Simulation summary

crystal, system, theory, remark, result
pristine W(110), "reaction PhSH → S* + C6H5* + H* (in which further bonds part too; PhSH = benzenethiol), surface cell area 1.13 nm²", optB88-vdW//r2SCAN+rVV10, not checked against measurements; other bonds change too, "reaction energy with the products still adsorbed, referenced to the separated reactants -5.71 eV"
OH-terminated wurtzite ZnO(0001) with a bridging hydroxyl density of 5.6 nm⁻², "reaction SiMe3(NMe2) → SiMe3* + NMe2* (SiMe3(NMe2) = (dimethylamino)trimethylsilane), surface cell area 1.08 nm²", r2SCAN+rVV10, not checked against measurements; other bonds change too; the polar slab has an unscreened field, reaction energy to the adsorbed products relative to the separated reactants (annealed surface) -1.89 eV
bare Co(0001), "reaction Mo(MeCp)(CO)2(NO) → Mo(MeCp)(CO)2* + NO* (Mo(MeCp)(CO)2(NO) = dicarbonyl(methylcyclopentadienyl)(nitrosyl)molybdenum), 0.84 nm² cell", r2SCAN+rVV10, not checked against measurements; other bonds change too, "reaction energy with the products still adsorbed, referenced to the separated reactants -3.21 eV"
dissociation of adsorbed CO into C* and O* on Ir(111), -, r2SCAN+rVV10//rev-vdW-DF2, not checked against measurements, ΔEr (each adsorbed species calculated separately) 1.18 eV
amorphous SiO2 with one OH group to six Si (modelled as Si36O75H6), "reaction Si-O + H2 → Si-H + H-O of one molecule with one Si-O bond, at one 1.63 Å bond picked for a low transition state, with the attacked Si bonded to 4 O, and the leaving O to 2 Si at an angle of 138° to the bond", r2SCAN on r2SCAN+rVV10 geometries, the same calculation in r2SCAN+rVV10 missed its lab check on reaction energies; the glass is a bond-switching model, energy of the product minus that of the free molecule plus the empty glass 0.90 eV
"AlN(0001), with three F for every four top Al atoms", "etch step *AlF2 + HCl(g) → *AlF2-Cl + H (on 1 N) (HCl splitting its H-Cl bond), 1.00 nm² supercell", ωB97M-V//r2SCAN+rVV10, not checked against measurements; other bonds change too; the polar slab has an unscreened field; the product isn't quite the equation's, ΔE from the separated reactants to the product -0.69 eV
reaction Ru(Me-amd)2* + O* → Ru(CH3NC(CH2)NCH3)(Me-amd)* + OH* on Ru(10-11), "Me-amd: N,N'-dimethylacetamidinate", optB88-vdW//rev-vdW-DF2, this method puts whole depositions too far uphill, ΔEr (each adsorbed species calculated separately) 0.18 eV
TaF3_ads → TaF2_ads + F_ads on aluminum-terminated Al3Ta(110), -, optB88-vdW//rev-vdW-DF2, this method puts whole depositions too far uphill, ΔEr (each adsorbed species calculated separately) 0.30 eV
CH3I(a) → CH3(a) + I(a) on the Mo(111) facet, -, optB88-vdW//rev-vdW-DF2, not checked against measurements, ΔEr (each adsorbed species calculated separately) -2.17 eV
hydrogen-passivated Ge(100)-2×1 surface with one hydrogen atom on each dimer atom, "etch step (*Ge)GeF3 + H2O(g) → *GeH + GeF3(OH)(g) (H2O breaking the last Ge-Ge back bond; once the site has reacted with 2 HF), cell area 1.28 nm²", RPBE//r2SCAN+rVV10, not checked against measurements; may include the relief of strain in an etched pit, "relative energy of the separated products (separated reactants = 0) 0.12 eV; reaction energy ΔEr (free reactants to adsorbed products, desorption excluded) 0.34 eV; desorption energy E_des of the volatile product -0.22 eV"
"splitting of surface-bound BC into surface-bound B and C atoms on (111)-oriented, Si-terminated CoSi2", -, RPBE//rev-vdW-DF2, not checked against measurements; the surface itself rearranges, ΔEr (each adsorbed species calculated separately) 1.06 eV
amorphous SiO2 with 4.1 OH per nm², "reaction O-H* + Ru(dmpd)2 → O-Ru(dmpd)* + Hdmpd (Ru(dmpd)2 = bis(2,4-dimethylpentadienyl)ruthenium) at a full inhibitor layer of acetic acid (bound by AcOH + OH* → C2H3O2* + H2O; 3.4 per nm²), less one molecule per cell,, 1.45 nm² cell", r2SCAN+rVV10, not checked against measurements; one patch of a glass that a learned potential made; the separated products may be too high; the slab has a lower form, overall energy change of reaction from isolated reactants to isolated products 0.67 eV
reaction chain-C6* → CCCCC* + C* on Si-terminated PtSi(011) (axes b < a < c), chain-C6: a chain of bare carbon atoms, RPBE//rev-vdW-DF2, not checked against measurements, ΔEr (each adsorbed species calculated separately) 1.93 eV
the reaction CH3CC* → CH2CC* + H* on Si-terminated IrSi(011) (axes b < a < c), -, optB88-vdW//rev-vdW-DF2, not checked against measurements, ΔEr (each adsorbed species calculated separately) 0.61 eV
a-Al2O3 slab with 7.2 surface OH per nm², "reaction Ru(tmm)(CO)3 → Ru(tmm)(CO)2* + CO (Ru(tmm)(CO)3 = tricarbonyl(trimethylenemethane)ruthenium) at a full inhibitor layer of ethanol (bound by EtOH + OH* → C2H5O* + H2O; 5.4 per nm²), less one molecule per cell,, surface cell area 1.11 nm²", ωB97M-V//r2SCAN+rVV10, "not checked against measurements; a product has no bond to the surface, and might desorb; one patch of a glass that a learned potential made; the slab has a lower form", "reaction energy with the products still adsorbed, referenced to the separated reactants 1.40 eV; overall energy change of reaction from isolated reactants to isolated products 1.41 eV"
surface step RhF2* + H* → RhF* + HF* on the Al/Rh-terminated (110) face of RhAl, -, r2SCAN+rVV10//rev-vdW-DF2, this method puts whole depositions too far uphill, ΔEr (each adsorbed species calculated separately) 1.47 eV